3C-SiC (space group F-43m) doped with 1.5×10²¹ cm⁻³ S occupying 3.12% of the Si sites (periodic array of neutral dopants, at the undoped r2SCAN lattice, site symmetry 3m) was studied in r2SCAN (remark: not checked against measurements), where its linear lattice strain per dopant density equals 0.62 Å³ and its calculated change in the band gap from the dopants' lattice strain alone equals 0.002 eV.

Within PBEsol ΔSCF on r2SCAN geometries, a substitutional In impurity at the Ga site complexed with a substitutional Sc impurity at the Ga site in gallium mononitride (charge 0, atom: N with 2 Ga at 1.92 Å, 1 Sc at 2.05 Å and 1 In at 2.10 Å, 2.1 Å from the defect) (remark: such values missed their lab check) is found to have a core-level N 1s binding-energy shift (relative to the perfect crystal) of -0.47 eV.

Al on Hf's site next to Y on Hf's site in HfO2 in Pca21 (charge -1, spin 1/2, about C1 symmetry, nucleus: Hf with 7 O at 2.06 to 2.30 Å, 3.58 Å from the atom with the most spin) was studied in DD-PBE0 on HSE06 geometries (remark: this charge is never the stable one; the electron may be partly the host's own; the isotropic part lacks core polarization), where its isotropic ¹⁷⁷Hf hyperfine coupling a equals -4.71 MHz and its axial ¹⁷⁷Hf hyperfine coupling b (A∥ = a + 2b) equals 0.33 MHz.

Within HSE06, a substitutional Sn impurity at the Ga site complexed with antisite Zn on the Ga sublattice in indium gallium zinc oxide in P2/m, No. 10 (with its cations ordered, net spin 1 μB at charge +1 and 0 μB at charge 0) (remark: from an extrapolated curve; such barriers missed their lab check, and real ones can be far lower) is found to have a Marcus capture barrier (electron capture at charge +1) of 1.11 eV, a classical capture barrier from the configuration-coordinate curves (hole capture at charge 0) of 0.10 eV and a Marcus capture barrier (hole capture at charge 0) of 0.13 eV.